First-principles data

compound & case & theory & remark & ΔE_des of the etch product [eV] \\
\hline
HfF4(-111) surface & reaction Hf(acac)3* + F* → Hf vacancy + HfF(acac)3(g) at a top Hf atom (originally bonded to 6 F), 1.78 nm² cell & r²SCAN+rVV10 & not checked against measurements; a state may be metastable & 3.53 \\
6-coordinate surface site on α-AlF3(01-12) & reaction Al(CF3COO)2* + F* → Al vacancy + AlF(CF3COO)2(g) at a top Al atom (originally bonded to 6 F), 1.92 nm² cell & HSE06-D3(BJ)//r²SCAN+rVV10 & not checked against measurements; a state may be metastable & 6.11 \\
W(110) with an adatom & reaction W(CO)6* → W(CO)6(g) at the added W atom (originally bonded to 4 W), 1.77 nm² cell & r²SCAN+rVV10 & not checked against measurements; a state may be metastable & 5.36 \\
NiF2(110) surface & reaction NiI* + F* → Ni vacancy + NiFI(g) at a top Ni atom (originally bonded to 5 F), 1.20 nm² cell & rev-vdW-DF2//r²SCAN+rVV10 & not checked against measurements & 3.90 \\
clean bixbyite Y2O3(111) & reaction Y(CF3COO)3* + 3 H* (on O) → Y vacancy holding 3 H + Y(CF3COO)3(g) at a top Y atom (originally bonded to 5 O), 1.94 nm² cell & r²SCAN+rVV10 & not checked against measurements; a state may be metastable & 6.64 \\
CoCl2(10-14) with one added CoCl2 unit & reaction Co(en)* + 2 Cl* → CoCl2(en)(g) (en = ethylenediamine) at the added Co atom (originally bonded to 4 Cl), 1.49 nm² cell & r²SCAN+rVV10 & not checked against measurements & 1.70 \\
fluorinated (-111) surface of monoclinic HfO2 with 18.3 F atoms per nm² & reaction Hf(tfac)4* → Hf vacancy + Hf(tfac)4(g) (tfac = trifluoroacetylacetonate) at a top Hf atom (originally bonded to 6 F; already out on the surface, 6.3 Å from its lattice site), in a rebuilt form of the surface, 1.31 nm² cell & ωB97M-V//r²SCAN+rVV10 & not checked against measurements; crowded by its periodic images; includes a rearrangement of the surface; the surface has many rebuilt forms, and lower ones may exist; the surface is metastable, as it has a lower form & 3.59 \\
clean anatase TiO2 (101) slab & reaction Ti(CF3COO)4* + 4 H* (on O) → Ti vacancy holding 4 H + Ti(CF3COO)4(g) at a top Ti atom (originally bonded to 5 O), 1.55 nm² cell & r²SCAN+rVV10 & not checked against measurements; a state may be metastable; the last uptake includes an O atom's return to its site & 4.36 \\
FeCl2(10-14) surface & reaction Fe(en)* + 2 Cl* → Fe vacancy + FeCl2(en)(g) (en = ethylenediamine) at a top Fe atom (originally bonded to 5 Cl), 1.50 nm² cell & RPBE//r²SCAN+rVV10 & not checked against measurements; includes a rearrangement of the surface; its electronic state is in doubt; the vacancy's form may be peculiar to r2SCAN+rVV10 & -0.52 \\
β-ZrF4(100) & reaction Zr(CH3COO)* + 3 F* → Zr vacancy + ZrF3(CH3COO)(g) at a top Zr atom (originally bonded to 6 F), 1.54 nm² cell & rev-vdW-DF2//r²SCAN+rVV10 & not checked against measurements & 3.25 \\
surface-fluorinated β-Ga2O3(010), 11.6 F nm⁻² & reaction Ga(THF)2* + 3 F* → Ga vacancy + GaF3(THF)2(g) at a top Ga atom (originally bonded to 3 F and 2 O), 1.37 nm² cell & rev-vdW-DF2//r²SCAN+rVV10 & not checked against measurements; a state may be metastable; the surface is metastable, as it has a lower form & 3.72 \\
α-PdCl2(110) & reaction PdBr* + Cl* → Pd vacancy + PdClBr(g) at a top Pd atom (originally bonded to 4 Cl), 1.55 nm² cell & RPBE//r²SCAN+rVV10 & not checked against measurements; another spin state is close in energy & 2.31 \\
fivefold-coordinated site on ScF3(100) & reaction Sc(CF3COO)2* + F* → Sc vacancy + ScF(CF3COO)2(g) at a top Sc atom (originally bonded to 5 F), 1.62 nm² cell & HSE06-D3(BJ)//r²SCAN+rVV10 & not checked against measurements; a state may be metastable; includes a rearrangement of the surface; the vacancy's form may be peculiar to r2SCAN+rVV10 & 6.15 \\
InF3(01-12) surface & reaction In(dmae)3* → In vacancy + In(dmae)3(g) (dmae = 2-dimethylaminoethoxide) at a top In atom (originally bonded to 6 F), 1.17 nm² cell & RPBE//r²SCAN+rVV10 & not checked against measurements; crowded by its periodic images & 1.60 \\
CuCl(110) surface & reaction Cu(en)* + Cl* → Cu vacancy + CuCl(en)(g) (en = ethylenediamine) at a top Cu atom (originally bonded to 3 Cl), 1.60 nm² cell & RPBE//r²SCAN+rVV10 & not checked against measurements; the whole slab distorted, so it may not be the real surface & 0.93 \\